1. Cr₃WSb₈ (P422), -3.6% biaxial strain in the (110) plane: optB88-vdW density of states within about 0.4 eV of the Fermi energy 0.640 states/eV per atom, spin polarization ratio near the Fermi energy 22.85 %, largest local spin magnetic moment μ_spin 2.895 μ_B
2. Ti4MoNi (P4/mmm): DFT-LDA density of states within about 0.4 eV of the Fermi energy 1.405 states/eV per atom
3. SrMgAuSiGe (C222₁): r2SCAN meta-GGA density of states within about 0.4 eV of the Fermi energy 0.226 states/eV per atom, ω_max(Γ) of the simulation cell 350.3 1/cm, mixing energy relative to SrMgAuSi₂ and SrMgAuGe₂ in the I-4m2 structure -2.411 meV/atom
4. ordered Sr₀.₅Ca₀.₅Sb₂ (P-1): optB88-vdW density of states within about 0.4 eV of the Fermi energy 0.306 states/eV per atom
5. ZrTiSi (P4/nmm): DFT-LDA density of states within about 0.4 eV of the Fermi energy 0.858 states/eV per atom
6. ordered Sn₀.₃₇₅Si₀.₃₇₅Ge₀.₂₅ (Cm): r2SCAN+SOC density of states within about 0.4 eV of the Fermi energy 0.049 states/eV per atom
7. Sr₂CoIrIn₄ (Amm2): DFT-LDA density of states within about 0.4 eV of the Fermi energy 0.685 states/eV per atom, mixing energy relative to SrIrIn₂ and SrCoIn₂ in the Cmcm structure 5.117 meV/atom
8. A15 V3Ir (Pm-3n): DFT (PBEsol) density of states within about 0.4 eV of the Fermi energy 0.804 states/eV per atom, ω_max(Γ) of the simulation cell 333.8 1/cm
9. VMnSe2 (P-4m2): MS-B86bl density of states within about 0.4 eV of the Fermi energy 0.413 states/eV per atom, largest local spin magnetic moment μ_spin 3.134 μ_B
10. FePb2 (Fmmm): DFT-LDA density of states within about 0.4 eV of the Fermi energy 0.716 states/eV per atom, largest local spin magnetic moment μ_spin 2.475 μ_B
11. ScTiZr₆Cu₄ (I4mm), +1.2% biaxial strain in the (001) plane: r2SCAN+SOC density of states within about 0.4 eV of the Fermi energy 0.720 states/eV per atom
12. Nb₂WZn (P4/mmm): r2SCAN+SOC density of states within about 0.4 eV of the Fermi energy 0.510 states/eV per atom